hexagonal LiCaSn in No. 187 by DFT (PBEsol) => DOS within ~0.4 eV of E_F 0.463 states/eV per atom
V3Al in Pm-3n, Si substituting for Al, 1 in 8 by r2SCAN+rVV10 => cell spin magnetic moment 12.76 Bohr magnetons, largest single-site spin moment (m_max) 0.515 Bohr magnetons